Calculated properties

compound, symmetry, case, functional, remark, result
AgLa2OP2, C2/m, negative charge carriers (e⁻), r2SCAN + spin-orbit coupling, "The undoped crystal's own electrons and holes change the coefficient by 10 μV/K or more up to 10¹⁹ per cm³ at 600 K and up to 10²⁰ at 900 K, and the second set's often at heavier doping and lower temperature too. Those values, of which some even have their sign reversed, hang on the gap, and on giving electrons and holes the same relaxation time. r2SCAN usually makes a gap too narrow. HSE06 gives these bands a gap of 0.57 eV", "Seebeck coefficient (1e+18 cm⁻³ doping, 600 K) -78 μV K⁻¹; Seebeck coefficient (1e+19 cm⁻³ doping, 600 K) -312 μV K⁻¹; Seebeck coefficient (1e+20 cm⁻³ doping, 600 K) -181 μV K⁻¹; Seebeck coefficient (1e+21 cm⁻³ doping, 600 K) -54 μV K⁻¹"
M-YTaO4, C2/c, holes, r2SCAN + spin-orbit coupling, -, "Seebeck coefficient (1e+18 cm⁻³ doping, 600 K) 735 μV K⁻¹; Seebeck coefficient (1e+19 cm⁻³ doping, 600 K) 537 μV K⁻¹; Seebeck coefficient (1e+20 cm⁻³ doping, 600 K) 342 μV K⁻¹; Seebeck coefficient (1e+21 cm⁻³ doping, 600 K) 163 μV K⁻¹"
AlFeHfIr, F-43m, p-type carriers, r2SCAN + spin-orbit coupling, "The undoped crystal's own electrons and holes change the coefficient by 10 μV/K or more up to 10¹⁹ per cm³ at 600 K and up to 10²⁰ at 900 K, and the second set's often at heavier doping and lower temperature too. Those values hang on the gap, and on giving electrons and holes the same relaxation time. HSE06 gives these bands a gap of 1.40 eV", "Seebeck coefficient (1e+18 cm⁻³ doping, 600 K) 163 μV K⁻¹; Seebeck coefficient (1e+19 cm⁻³ doping, 600 K) 310 μV K⁻¹; Seebeck coefficient (1e+20 cm⁻³ doping, 600 K) 161 μV K⁻¹; Seebeck coefficient (1e+21 cm⁻³ doping, 600 K) 75 μV K⁻¹"
C11H8Cl2N2OZn, C2/c, electrons, HSE06 + spin-orbit coupling, "The electrons are so heavy that they may hop rather than move in bands, which the calculation assumes", "Seebeck coefficient (1e+18 cm⁻³ doping, 600 K) -720 μV K⁻¹; Seebeck coefficient (1e+19 cm⁻³ doping, 600 K) -522 μV K⁻¹; Seebeck coefficient (1e+20 cm⁻³ doping, 600 K) -324 μV K⁻¹; Seebeck coefficient (1e+21 cm⁻³ doping, 600 K) -125 μV K⁻¹"
fluorite O2Th, -, negative charge carriers (e⁻), r2SCAN + spin-orbit coupling, -, "Seebeck coefficient (1e+18 cm⁻³ doping, 600 K) -878 μV K⁻¹; Seebeck coefficient (1e+19 cm⁻³ doping, 600 K) -680 μV K⁻¹; Seebeck coefficient (1e+20 cm⁻³ doping, 600 K) -481 μV K⁻¹; Seebeck coefficient (1e+21 cm⁻³ doping, 600 K) -283 μV K⁻¹"
NaBC6H3F5, P2_1, p-type carriers, HSE06 + spin-orbit coupling, -, "Seebeck coefficient (1e+18 cm⁻³ doping, 600 K) 788 μV K⁻¹; Seebeck coefficient (1e+19 cm⁻³ doping, 600 K) 590 μV K⁻¹; Seebeck coefficient (1e+20 cm⁻³ doping, 600 K) 392 μV K⁻¹; Seebeck coefficient (1e+21 cm⁻³ doping, 600 K) 194 μV K⁻¹"
BiO4Ta, Pnc2, p-type carriers, HSE06 + spin-orbit coupling, -, "Seebeck coefficient (1e+18 cm⁻³ doping, 600 K) 777 μV K⁻¹; Seebeck coefficient (1e+19 cm⁻³ doping, 600 K) 579 μV K⁻¹; Seebeck coefficient (1e+20 cm⁻³ doping, 600 K) 382 μV K⁻¹; Seebeck coefficient (1e+21 cm⁻³ doping, 600 K) 195 μV K⁻¹"
Mg2P2Se6, R-3, holes, r2SCAN + spin-orbit coupling, -, "Seebeck coefficient (1e+18 cm⁻³ doping, 600 K) 686 μV K⁻¹; Seebeck coefficient (1e+19 cm⁻³ doping, 600 K) 488 μV K⁻¹; Seebeck coefficient (1e+20 cm⁻³ doping, 600 K) 290 μV K⁻¹; Seebeck coefficient (1e+21 cm⁻³ doping, 600 K) 101 μV K⁻¹"
C6H12Cl2GeSe2, Cmc2_1, negative charge carriers (e⁻), r2SCAN + spin-orbit coupling, -, "Seebeck coefficient (1e+18 cm⁻³ doping, 600 K) -698 μV K⁻¹; Seebeck coefficient (1e+19 cm⁻³ doping, 600 K) -500 μV K⁻¹; Seebeck coefficient (1e+20 cm⁻³ doping, 600 K) -303 μV K⁻¹; Seebeck coefficient (1e+21 cm⁻³ doping, 600 K) -117 μV K⁻¹"
NaO2Tl, R-3m, negative charge carriers (e⁻), r2SCAN + spin-orbit coupling, "The undoped crystal's own electrons and holes change the coefficient by 10 μV/K or more up to 10¹⁸ per cm³ at 900 K, and the second set's often at heavier doping and lower temperature too. Those values hang on the gap, and on giving electrons and holes the same relaxation time. r2SCAN usually makes a gap too narrow. HSE06 gives these bands a gap of 1.80 eV", "Seebeck coefficient (1e+18 cm⁻³ doping, 600 K) -414 μV K⁻¹; Seebeck coefficient (1e+19 cm⁻³ doping, 600 K) -223 μV K⁻¹; Seebeck coefficient (1e+20 cm⁻³ doping, 600 K) -77 μV K⁻¹"
O11Se2V2, C2/c, negative charge carriers (e⁻), HSE06 + spin-orbit coupling, -, "Seebeck coefficient (1e+18 cm⁻³ doping, 600 K) -720 μV K⁻¹; Seebeck coefficient (1e+19 cm⁻³ doping, 600 K) -522 μV K⁻¹; Seebeck coefficient (1e+20 cm⁻³ doping, 600 K) -325 μV K⁻¹; Seebeck coefficient (1e+21 cm⁻³ doping, 600 K) -137 μV K⁻¹"
Ca5MgSe6, C2/m, negative charge carriers (e⁻), r2SCAN + spin-orbit coupling, -, "Seebeck coefficient (1e+18 cm⁻³ doping, 600 K) -588 μV K⁻¹; Seebeck coefficient (1e+19 cm⁻³ doping, 600 K) -391 μV K⁻¹; Seebeck coefficient (1e+20 cm⁻³ doping, 600 K) -201 μV K⁻¹; Seebeck coefficient (1e+21 cm⁻³ doping, 600 K) -57 μV K⁻¹"
Al2Ga3La3O14Sn, P321, p-type carriers, HSE06 + spin-orbit coupling, -, "Seebeck coefficient (1e+18 cm⁻³ doping, 600 K) 794 μV K⁻¹; Seebeck coefficient (1e+19 cm⁻³ doping, 600 K) 596 μV K⁻¹; Seebeck coefficient (1e+20 cm⁻³ doping, 600 K) 398 μV K⁻¹; Seebeck coefficient (1e+21 cm⁻³ doping, 600 K) 202 μV K⁻¹"
MgTe, F-43m, electrons, r2SCAN + spin-orbit coupling, -, "Seebeck coefficient (1e+18 cm⁻³ doping, 600 K) -553 μV K⁻¹; Seebeck coefficient (1e+19 cm⁻³ doping, 600 K) -358 μV K⁻¹; Seebeck coefficient (1e+20 cm⁻³ doping, 600 K) -180 μV K⁻¹; Seebeck coefficient (1e+21 cm⁻³ doping, 600 K) -60 μV K⁻¹"
BaCuLaSe2Te, Cmcm, negative charge carriers (e⁻), HSE06 + spin-orbit coupling, -, "Seebeck coefficient (1e+18 cm⁻³ doping, 600 K) -519 μV K⁻¹; Seebeck coefficient (1e+19 cm⁻³ doping, 600 K) -322 μV K⁻¹; Seebeck coefficient (1e+20 cm⁻³ doping, 600 K) -143 μV K⁻¹"
ClInS4Sb2, C2/m, p-type carriers, HSE06 + spin-orbit coupling, -, "Seebeck coefficient (1e+18 cm⁻³ doping, 600 K) 685 μV K⁻¹; Seebeck coefficient (1e+19 cm⁻³ doping, 600 K) 487 μV K⁻¹; Seebeck coefficient (1e+20 cm⁻³ doping, 600 K) 294 μV K⁻¹; Seebeck coefficient (1e+21 cm⁻³ doping, 600 K) 134 μV K⁻¹"
B9CsH14, P-1, negative charge carriers (e⁻), HSE06 + spin-orbit coupling, -, "Seebeck coefficient (1e+18 cm⁻³ doping, 600 K) -727 μV K⁻¹; Seebeck coefficient (1e+19 cm⁻³ doping, 600 K) -528 μV K⁻¹; Seebeck coefficient (1e+20 cm⁻³ doping, 600 K) -330 μV K⁻¹; Seebeck coefficient (1e+21 cm⁻³ doping, 600 K) -132 μV K⁻¹"
Ba3Hf2S7, I4/mmm, holes, r2SCAN + spin-orbit coupling, "The undoped crystal's own electrons and holes change the coefficient by 10 μV/K or more up to 10¹⁸ per cm³ at 900 K, and the second set's often at heavier doping and lower temperature too. Those values hang on the gap, and on giving electrons and holes the same relaxation time. r2SCAN usually makes a gap too narrow. HSE06 gives these bands a gap of 1.49 eV", "Seebeck coefficient (1e+18 cm⁻³ doping, 600 K) 707 μV K⁻¹; Seebeck coefficient (1e+19 cm⁻³ doping, 600 K) 509 μV K⁻¹; Seebeck coefficient (1e+20 cm⁻³ doping, 600 K) 318 μV K⁻¹; Seebeck coefficient (1e+21 cm⁻³ doping, 600 K) 162 μV K⁻¹"
B2KO6Sb, Cc, p-type carriers, HSE06 + spin-orbit coupling, -, "Seebeck coefficient (1e+18 cm⁻³ doping, 600 K) 772 μV K⁻¹; Seebeck coefficient (1e+19 cm⁻³ doping, 600 K) 573 μV K⁻¹; Seebeck coefficient (1e+20 cm⁻³ doping, 600 K) 375 μV K⁻¹; Seebeck coefficient (1e+21 cm⁻³ doping, 600 K) 177 μV K⁻¹"
AuO2Rb, Cmcm, negative charge carriers (e⁻), HSE06 + spin-orbit coupling, -, "Seebeck coefficient (1e+18 cm⁻³ doping, 600 K) -726 μV K⁻¹; Seebeck coefficient (1e+19 cm⁻³ doping, 600 K) -528 μV K⁻¹; Seebeck coefficient (1e+20 cm⁻³ doping, 600 K) -332 μV K⁻¹; Seebeck coefficient (1e+21 cm⁻³ doping, 600 K) -159 μV K⁻¹"
Ga3Ir, P4_2/mnm, negative charge carriers (e⁻), HSE06 + spin-orbit coupling, -, "Seebeck coefficient (1e+18 cm⁻³ doping, 600 K) 28 μV K⁻¹; Seebeck coefficient (1e+19 cm⁻³ doping, 600 K) 14 μV K⁻¹; Seebeck coefficient (1e+20 cm⁻³ doping, 600 K) -73 μV K⁻¹"
CdO4Zn3, Pmn2_1, p-type carriers, r2SCAN + spin-orbit coupling, "The undoped crystal's own electrons and holes change the coefficient by 10 μV/K or more up to 10¹⁹ per cm³ at 900 K, and the second set's often at heavier doping and lower temperature too. Those values, of which some even have their sign reversed, hang on the gap, and on giving electrons and holes the same relaxation time. r2SCAN usually makes a gap too narrow. HSE06 gives these bands a gap of 1.98 eV", "Seebeck coefficient (1e+18 cm⁻³ doping, 600 K) 726 μV K⁻¹; Seebeck coefficient (1e+19 cm⁻³ doping, 600 K) 537 μV K⁻¹; Seebeck coefficient (1e+20 cm⁻³ doping, 600 K) 342 μV K⁻¹; Seebeck coefficient (1e+21 cm⁻³ doping, 600 K) 166 μV K⁻¹"
IrSi3Sm, I4mm, p-type carriers, r2SCAN + spin-orbit coupling, "The undoped crystal's own electrons and holes change the coefficient by 10 μV/K or more up to 10²¹ per cm³ at 300 K, up to 10²¹ at 600 K and up to 10²¹ at 900 K, and the second set's often at heavier doping and lower temperature too. Those values hang on the overlap, and on giving electrons and holes the same relaxation time. In the DFT code and without spin-orbit coupling, HSE06 gives these bands no gap", "Seebeck coefficient (1e+18 cm⁻³ doping, 600 K) 4 μV K⁻¹; Seebeck coefficient (1e+19 cm⁻³ doping, 600 K) 4 μV K⁻¹; Seebeck coefficient (1e+20 cm⁻³ doping, 600 K) 4 μV K⁻¹; Seebeck coefficient (1e+21 cm⁻³ doping, 600 K) 6 μV K⁻¹"
ZnWO4, C2/c, holes, r2SCAN + spin-orbit coupling, -, "Seebeck coefficient (1e+18 cm⁻³ doping, 600 K) 715 μV K⁻¹; Seebeck coefficient (1e+19 cm⁻³ doping, 600 K) 517 μV K⁻¹; Seebeck coefficient (1e+20 cm⁻³ doping, 600 K) 321 μV K⁻¹; Seebeck coefficient (1e+21 cm⁻³ doping, 600 K) 142 μV K⁻¹"